Simulation summary

rev-vdW-DF2 run on 1,2,4-triazole adsorbed on TiN(111), with a full layer of O in the places of the next N, molecular adsorbate, areal density 1.08 nm⁻² (remark: an idealized termination; a bond of the surface opens) finished: d_min(N_ads-Ti_surf) = 2.12 Å